Compound  Symmetry  Case  Theory  Remark  Result
monoclinic HfO2  -  substitutional tantalum impurity at the hafnium site (TaHf), net spin 1 μB at charge 0 and 2 μB at charge -1  DD-r2SCAN  -  ΔQ (0/-1) 1.52 amu^½ Å; maximum atomic displacement between charge states 0 and -1 0.11 angstrom
polar orthorhombic (Pca21) ZrO2 with Y on 12.5% of the cation sites and compensating vacancies on 3.12% of the O sites, with the dopants filling adjacent cation planes in turn, normal to the polar phase's b axis  -  stress-free, Zr28Y4O62 cell  r2SCAN+rVV10  the polar phase is strongly distorted  cell parameter a 5.251 angstrom; unit-cell edge b 5.123 angstrom; c lattice parameter 5.124 angstrom
aqueous conversion of [Ce(H2PO4)(OH)(H2O)6]²⁺ (dodecahedral, singlet, ligand bound by 1 phosphoryl O, protonated at phosphoryl O ×2) to [Ce(H2PO4)(OH)(H2O)7]²⁺ (tricapped trigonal prismatic, singlet, ligand bound by 1 phosphoryl O, protonated at phosphoryl O ×2)  -  balanced by liquid water; ligand, in any protonation state: phosphate  ωB97M-V/SMD//B3LYP-D4 with no outer waters  not checked against measurements  standard Gibbs energy difference (products − reactants) at 25 °C 10.9 kJ mol⁻¹
otherwise H-covered Ge(110)  -  band of the Ge-H stretch of GeH bonded to three Ge (one mode per cell) at the reacting site before the step SiH2Cl2(g) → SiHCl2* + H* (at two bonded surface atoms (bare Ge and bare Ge)), 1.4 nm² cell  r2SCAN+rVV10  -  wave number (harmonic) 2020 1/cm; anharmonic wavenumber estimated from a Morse potential 1939 1/cm; harmonic band position after H → D exchange 1438 1/cm
tetra-auricupride (CuAu)  -  (001) top surface, current in that plane and perpendicular to [100], single crystal with fully diffuse surfaces  RPBE + a Boltzmann size-effect model  not checked against measurements; its bulk resistivity comes from a calculation that missed its lab check; the lattice has imaginary phonons at 295 K in one or more functionals  ρ(295 K) of a square wire, w = h = 5 nm 17.2 micro-ohm cm; ρ(295 K) of a square wire, w = h = 10 nm 10.8 micro-ohm cm; ρ(295 K) of a square wire, w = h = 20 nm 7.30 micro-ohm cm
gas-phase reaction SiH2(NHtBu)2 → SiH2(NH2)(NHtBu) + Me2C=CH2  -  -  CCSD(T)//PBE0-D3(BJ)  not checked against measurements  molar enthalpy of reaction, Δ_rH_m, at 298 K 62.5 kJ mol⁻¹
Ru adatom on free-standing 1H-phase MoS2 monolayer under 6% biaxial tension with a top-face and a bottom-face S vacancy placed as close as possible  -  where it lands  r2SCAN+rVV10  this method missed its lab check  normal distance to the central plane of the 2D layer 0.65 angstrom
α-cristobalite SiO2(101) with 4.9 NH2 per nm²  -  etch step (*O)3Si(NH2) + HF(g) + NH3(g) → (*O)2SiF(NH2) + *OH + NH3(g) (HF breaking the Si-O back bond, with NH3 as the proton's relay), 1.63 nm² cell  rev-vdW-DF2//r2SCAN+rVV10  r2SCAN+rVV10 missed its lab check on barriers; the surface is metastable, as it has a lower form  intrinsic activation barrier (referenced to the adsorbed reactants) 1.03 eV; barrier height relative to the separated reactants -0.21 eV; reverse barrier from an intermediate 0.11 eV
gas-phase dissociative ionization e⁻ + CoCp(CNMe) → CoCp + CNMe⁺ + 2 e⁻  -  CNMe: methyl isocyanide  ωB97M-V//ωB97X-D3(BJ)  not checked against measurements  thermodynamic threshold energy at 0 K 13.27 eV
substitutional Co at the Ru site of the Σ5 (310)[001] symmetric tilt grain boundary in CsCl-type RuAl  -  substituting for Ru 3.2 Å from the boundary plane, one solute atom per 0.84 nm²  DFT (r2SCAN)  not checked against measurements  solute segregation energy, referenced to a substitutional site in bulk RuAl (negative values favour segregation) 0.10 eV
h-BN  P63/mmc  Ge on B's site  r2SCAN+rVV10 with HSE06 band edges  this method missed its lab check  highest thermodynamically stable charge state 1 e; lower limit of the stable charge states -1 e
pseudomorphic Pt film on Ag(100)  -  -  r2SCAN+rVV10  this method missed its lab check on wetting  ΔE_f (ML 1) per atom vs. unstrained bulk metal, negative for wetting 0.64 eV; energy cost per atom of growing monolayer 2 from strain-free bulk metal 0.11 eV; energy cost per atom of growing monolayer 3 from strain-free bulk metal -0.02 eV; excess surface energy of the monolayer-covered substrate over the bare substrate, bulk-metal reference 1.22 J m-2; first-layer binding energy per atom with respect to isolated gas-phase atoms (positive if bound) 5.47 eV; energy per atom to bury the first monolayer beneath the top substrate layer -0.59 eV
loss of one Cl atom from adsorbed SiH2Cl to the Ru(0001) surface, leaving SiH2* and Cl*  -  -  rev-vdW-DF2  this method missed its lab check  activation barrier relative to the adsorbed reactant 0.29 eV
aqueous conversion of [TaO(C2H4NO2)(OH)2(H2O)] (octahedral, singlet, ligand bound by 1 amine N and 1 carboxyl O) to [Ta(C2H5NO2)(OH)5] (octahedral, singlet, ligand bound by 1 carboxyl O, protonated at amine N)  -  balanced by liquid water; ligand, in any protonation state: glycinate  ωB97M-V/SMD//B3LYP-D4 with 12 explicit outer waters and a learned potential's vibrations  not checked against measurements; unsure by about 10 kJ/mol  standard Gibbs energy difference (products − reactants) at 25 °C 18.0 kJ mol⁻¹
a free-standing (110) film of 6 cation layers cut from tetragonal (P42/nmc) Hf0.5Zr0.5O2  -  indexed on a 3.6 × 3.6 × 5.2 Å cell, Hf and Zr in alternate planes, with 2 NH3 taken up on each face per 26 Å² cell  r2SCAN+rVV10  not checked against measurements; it may have no barrier to the lower form; sensitive to the arrangement of H; only metastable; the k-mesh can miss a band edge  EA (bulk band edge, mean of both faces) 0.76 eV
SiBr4 adsorbed on Si-terminated HfSi(210) (axes b < c < a)  -  -  r2SCAN+rVV10//rev-vdW-DF2  the same calculation in rev-vdW-DF2 missed its lab check on binding energies  harmonic ΔG_ads at 200 °C, 10 Pa 0.37 eV; harmonic ΔG_ads at 300 °C, 10 Pa 0.62 eV; harmonic ΔG_ads at 400 °C, 10 Pa 0.86 eV
isolated neutral Na–Cl diatomic system  -  lowest electronic state found, classical scattering by the repulsive part of the potential, by centre-of-mass energy  scalar-relativistic PBE0  not checked against measurements  momentum-transfer cross section at 100 eV 2.58 Å²; momentum-transfer cross section at 300 eV 1.39 Å²; momentum-transfer cross section at 1000 eV 0.646 Å²; momentum-transfer cross section at 3000 eV 0.256 Å²
a free-standing (001) film of 6 cation layers cut from brookite (Pbca) TiO2  -  indexed on a 9.2 × 5.4 × 5.1 Å cell, with 2 × (O replaced by NH) on each face per 50 Å² cell  r2SCAN+rVV10  not checked against measurements; these methods wrongly put other TiO2 phases below rutile  energy relative to the bulk rutile (P42/mnm) phase and free NH3 and H2O at 0 K 500.9 meV per cation; bulk energy of the corresponding polymorph with respect to rutile (P42/mnm) -15.8 meV per cation
dissociative attachment process e + NbFCl3 → F + NbCl3⁻ in the gas phase  -  -  PBE0-D3(BJ)//ωB97X-D3(BJ)  not checked against measurements  thermodynamic threshold energy at 0 K 3.37 eV
a-InZnO (In:Zn = 1:2)  -  Zn atom (bonded to 4 O; 3.55 Å from the defect) at an O vacancy (charge 0; the missing O was bonded to 2 In and 2 Zn; nearest metals Zn at 1.7 Å, In at 1.8 Å, In at 2.1 Å, Zn at 2.9 Å and Zn at 3.5 Å)  HSE06 on r2SCAN geometries  such values missed their lab check; a learned potential made the glass; it may ionize in a larger cell  zinc-67 quadrupolar coupling C_Q 27.7 MHz
isolated neutral B–Ne diatomic system  -  lowest electronic state found, spin-unrestricted  scalar-relativistic r2SCAN  -  expectation value of the total spin-squared operator S² at r = 0.05 Å 3.75; expectation value of the total spin-squared operator S² at r = 0.07 Å 0.76; expectation value of the total spin-squared operator S² at r = 0.1 Å 0.77; expectation value of the total spin-squared operator S² at r = 0.125 Å 0.77; expectation value of the total spin-squared operator S² at r = 0.15 Å 3.75; expectation value of the total spin-squared operator S² at r = 0.2 Å 3.75
polar orthorhombic (Pca21) HfO2 with Mg on 3.12% of the cation sites and compensating vacancies on 1.56% of the O sites  -  (001) film at -3% biaxial strain, one quasi-random Hf31MgO63 cell, uniform polarization reversal with the polar and spacer layers swapping roles  r2SCAN+rVV10  this method missed its lab check; real films switch at far lower fields  forward-switching intrinsic E_c, from the steepest gradient of the energy–polarization path 17.6 MV/cm; intrinsic coercive field for backward switching, from the steepest slope of the energy path 16.1 MV/cm
Pt  Fm-3m  interstitial carbon diffusion  r2SCAN+rVV10 + harmonic transition-state theory on rescaled r2SCAN geometries and vibrations  the same calculation in r2SCAN missed its lab check on diffusivities; run without spin, though r2SCAN would give the crystal moments  log10 of the diffusion coefficient in m²/s at 100 °C -21.7; log10 of the diffusion coefficient in m²/s at 400 °C -14.8; log10 of the diffusion coefficient in m²/s at 800 °C -11.6; apparent activation energy of the diffusion coefficient at 400 °C 1.15 eV; log10 of the diffusion pre-exponential factor D_0 (m²/s) at 400 °C -6.2
bare Ir(111)  -  C atom (bonded to H, 2 C and Mg; one of 4 alike) of intact adsorbed MgCp2, coverage 0.98 per nm²  r2SCAN ΔSCF on r2SCAN+rVV10 geometries  its lab check passed, but had no case like this; partly dissociated, with a bond stretched by over 18%; a charge-transfer final state, so the main line may lie higher  carbon 1s electron binding energy below the Fermi level after calibration against a single experimental peak 284.25 eV